## MnFe3Al4 in P4/mmm
r2SCAN+DMFT at 600 K with a fixed double counting results
resistivity change with the assumed scattering rate scaled by 0.1: 15 %
thermoelectric power factor S²σ of the paramagnetic phase at 600 K from DMFT: 0.1 μW/(cm K²)
κe (DMFT, 600 K): 13.7 W/m-K

## Mn3Ga2Al in Cmmm
r2SCAN+DMFT at 600 K with a fixed double counting results
resistivity change with the assumed scattering rate scaled by 0.1: 3 %
thermoelectric power factor S²σ of the paramagnetic phase at 600 K from DMFT: 0.0 μW/(cm K²)
paramagnetic DMFT electronic thermal conductivity at 600 K: 8.0 W/m-K

## Mn6TmGe6 in No. 191
r2SCAN+DMFT at 600 K with a fixed double counting results
resistivity change with the assumed scattering rate scaled by 0.1: 5 %
thermoelectric power factor S²σ of the paramagnetic phase at 600 K from DMFT: 0.1 μW/(cm K²)
paramagnetic DMFT electronic thermal conductivity at 600 K: 7.9 W/m-K

## Al3Fe4Si in No. 123
r2SCAN+DMFT at 600 K with a fixed double counting results
resistivity change with the assumed scattering rate scaled by 0.1: 44 %
paramagnetic DMFT electronic thermal conductivity at 600 K: 17.8 W/m-K

## antiperovskite manganese copper nitride, double counting: fixed, bands: r2scan, kelvin: 600
r2SCAN+DMFT at 600 K with no U on the anions and a fixed double counting results
resistivity change with the assumed scattering rate scaled by 0.1: 1 %
thermoelectric power factor S²σ of the paramagnetic phase at 600 K from DMFT: 0.0 μW/(cm K²)
paramagnetic DMFT electronic thermal conductivity at 600 K: 6.73 W/m-K

## Fe2CoAl in F-43m, double counting: fixed, bands: r2scan, kelvin: 600
r2SCAN+DMFT at 600 K with a fixed double counting results
resistivity change with the assumed scattering rate scaled by 0.1: 1 %
thermoelectric power factor S²σ of the paramagnetic phase at 600 K from DMFT: 1.3 μW/(cm K²)
paramagnetic DMFT electronic thermal conductivity at 600 K: 7.3 W/m-K

## Fe3Mo5N8 in C2/m, double counting: fixed, bands: r2scan, kelvin: 600
r2SCAN+DMFT at 600 K with a fixed double counting results
resistivity change with the assumed scattering rate scaled by 0.1: 14 %
thermoelectric power factor S²σ of the paramagnetic phase at 600 K from DMFT: 0.3 μW/(cm K²)
paramagnetic DMFT electronic thermal conductivity at 600 K: 6.6 W/m-K

## Heusler Pd2MnAl in Fm-3m
r2SCAN+DMFT at 600 K with a fixed double counting results
resistivity change with the assumed scattering rate scaled by 0.1: 33 %
thermoelectric power factor S²σ of the paramagnetic phase at 600 K from DMFT: 12.8 μW/(cm K²)
paramagnetic DMFT electronic thermal conductivity at 600 K: 23.6 W/m-K

## CoFe4Nd in No. 187
r2SCAN+DMFT at 600 K with a fixed double counting results
resistivity change with the assumed scattering rate scaled by 0.1: 9 %
thermoelectric power factor S²σ of the paramagnetic phase at 600 K from DMFT: 0.0 μW/(cm K²)
paramagnetic DMFT electronic thermal conductivity at 600 K: 15.5 W/m-K

## ruthenium in No. 225
r2SCAN+DMFT at 600 K with a fixed double counting results
resistivity change with the assumed scattering rate scaled by 0.1: 87 %

## Co2LaGe2 in No. 139
r2SCAN+DMFT at 600 K with a fixed double counting results
resistivity change with the assumed scattering rate scaled by 0.1: 77 %

## Mn4BiCa3O12 in No. 6, double counting: following, bands: pbesol, kelvin: 600
PBEsol+DMFT at 600 K results
resistivity change with the assumed scattering rate scaled by 0.1: 11 %
thermoelectric power factor S²σ of the paramagnetic phase at 600 K from DMFT: 1.7 μW/(cm K²)
paramagnetic DMFT electronic thermal conductivity at 600 K: 2.0 W/m-K

## Pd5Fe4 in No. 139
r2SCAN+DMFT at 600 K with a fixed double counting results
resistivity change with the assumed scattering rate scaled by 0.1: 4 %
thermoelectric power factor S²σ of the paramagnetic phase at 600 K from DMFT: 0.9 μW/(cm K²)
paramagnetic DMFT electronic thermal conductivity at 600 K: 13.7 W/m-K

## AlPtMn in No. 189
r2SCAN+DMFT at 600 K with a fixed double counting results
resistivity change with the assumed scattering rate scaled by 0.1: 3 %
thermoelectric power factor S²σ of the paramagnetic phase at 600 K from DMFT: 0.2 μW/(cm K²)
paramagnetic DMFT electronic thermal conductivity at 600 K: 9.6 W/m-K

## L10 iron palladium
r2SCAN+DMFT at 600 K with a fixed double counting results
resistivity change with the assumed scattering rate scaled by 0.1: 6 %
thermoelectric power factor S²σ of the paramagnetic phase at 600 K from DMFT: 1.1 μW/(cm K²)
paramagnetic DMFT electronic thermal conductivity at 600 K: 14.4 W/m-K

## Ga5RuMn4 in No. 83
r2SCAN+DMFT at 600 K with a fixed double counting results
resistivity change with the assumed scattering rate scaled by 0.1: 4 %
thermoelectric power factor S²σ of the paramagnetic phase at 600 K from DMFT: 0.0 μW/(cm K²)
paramagnetic DMFT electronic thermal conductivity at 600 K: 8.1 W/m-K

## Heusler Co2MnGa in Fm-3m, j: 0.3, double counting: fixed, bands: r2scan, kelvin: 600
r2SCAN+DMFT at 600 K with J = 0.3 eV and a fixed double counting results
resistivity change with the assumed scattering rate scaled by 0.1: 26 %
thermoelectric power factor S²σ of the paramagnetic phase at 600 K from DMFT: 4.7 μW/(cm K²)
paramagnetic DMFT electronic thermal conductivity at 600 K: 11.4 W/m-K

## Sr3MnN3 in P63/m
r2SCAN+DMFT at 600 K results
resistivity change with the assumed scattering rate scaled by 0.1: 45 %
paramagnetic DMFT electronic thermal conductivity at 600 K: 2.7 W/m-K

## Gd2Co3Ga9 in Cmcm
r2SCAN+DMFT at 600 K with a fixed double counting results
resistivity change with the assumed scattering rate scaled by 0.1: 86 %

## GaCoFe2 in No. 216
r2SCAN+DMFT at 600 K with a fixed double counting results
resistivity change with the assumed scattering rate scaled by 0.1: 0.00 %
thermoelectric power factor S²σ of the paramagnetic phase at 600 K from DMFT: 0.7 μW/(cm K²)
paramagnetic DMFT electronic thermal conductivity at 600 K: 7.7 W/m-K

## Co3Fe3Si2 in No. 160
r2SCAN+DMFT at 600 K with a fixed double counting results
resistivity change with the assumed scattering rate scaled by 0.1: 5 %
thermoelectric power factor S²σ of the paramagnetic phase at 600 K from DMFT: 8.1 μW/(cm K²)
paramagnetic DMFT electronic thermal conductivity at 600 K: 9.1 W/m-K

## Ga5Mn2Ti in No. 139, j: 0.6, double counting: fixed, bands: r2scan, kelvin: 600
r2SCAN+DMFT at 600 K with J = 0.6 eV and a fixed double counting results
resistivity change with the assumed scattering rate scaled by 0.1: 6 %
thermoelectric power factor S²σ of the paramagnetic phase at 600 K from DMFT: 0.1 μW/(cm K²)
paramagnetic DMFT electronic thermal conductivity at 600 K: 8.5 W/m-K

## Th6Mn23-type Fe23Lu6, j: 1.2, double counting: fixed, bands: r2scan, kelvin: 600
r2SCAN+DMFT at 600 K with J = 1.2 eV and a fixed double counting results
resistivity change with the assumed scattering rate scaled by 0.1: 1 %
thermoelectric power factor S²σ of the paramagnetic phase at 600 K from DMFT: 0.0 μW/(cm K²)
paramagnetic DMFT electronic thermal conductivity at 600 K: 10.0 W/m-K

## Co3MnGe2 in No. 51, double counting: fixed, bands: r2scan, kelvin: 600
r2SCAN+DMFT at 600 K with a fixed double counting results
resistivity change with the assumed scattering rate scaled by 0.1: 20 %
thermoelectric power factor S²σ of the paramagnetic phase at 600 K from DMFT: 0.1 μW/(cm K²)
paramagnetic DMFT electronic thermal conductivity at 600 K: 12.1 W/m-K

## CoFeSi in No. 164, double counting: fixed, bands: r2scan, kelvin: 600
r2SCAN+DMFT at 600 K with a fixed double counting results
resistivity change with the assumed scattering rate scaled by 0.1: 10 %
thermoelectric power factor S²σ of the paramagnetic phase at 600 K from DMFT: 4.9 μW/(cm K²)
paramagnetic DMFT electronic thermal conductivity at 600 K: 8.5 W/m-K

## Sn4Mn6ScGe2 in No. 191
r2SCAN+DMFT at 600 K with a fixed double counting results
resistivity change with the assumed scattering rate scaled by 0.1: 1 %
thermoelectric power factor S²σ of the paramagnetic phase at 600 K from DMFT: 0.1 μW/(cm K²)
paramagnetic DMFT electronic thermal conductivity at 600 K: 6.4 W/m-K

## TaMn2 in P63/mmc
r2SCAN+DMFT at 600 K with a fixed double counting results
resistivity change with the assumed scattering rate scaled by 0.1: 34 %
thermoelectric power factor S²σ of the paramagnetic phase at 600 K from DMFT: 0.0 μW/(cm K²)
paramagnetic DMFT electronic thermal conductivity at 600 K: 16.3 W/m-K

## FeCrP in No. 62
r2SCAN+DMFT at 600 K with a fixed double counting results
resistivity change with the assumed scattering rate scaled by 0.1: 6 %
thermoelectric power factor S²σ of the paramagnetic phase at 600 K from DMFT: 0.1 μW/(cm K²)
paramagnetic DMFT electronic thermal conductivity at 600 K: 4.8 W/m-K

## Al3Fe2Si in No. 227
r2SCAN+DMFT at 600 K with a fixed double counting results
resistivity change with the assumed scattering rate scaled by 0.1: 84 %

## Sn6Fe6Tb in No. 63
r2SCAN+DMFT at 600 K with a fixed double counting results
resistivity change with the assumed scattering rate scaled by 0.1: 6 %
paramagnetic DMFT electronic thermal conductivity at 600 K: 7.6 W/m-K

## Ga3Co2Mn in No. 123, j: 0.5, double counting: fixed, bands: r2scan, kelvin: 600
r2SCAN+DMFT at 600 K with J = 0.5 eV and a fixed double counting results
resistivity change with the assumed scattering rate scaled by 0.1: 26 %
thermoelectric power factor S²σ of the paramagnetic phase at 600 K from DMFT: 0.1 μW/(cm K²)
paramagnetic DMFT electronic thermal conductivity at 600 K: 13.6 W/m-K

## IrCrO4 in No. 65
r2SCAN+DMFT at 600 K results
resistivity change with the assumed scattering rate scaled by 0.1: 57 %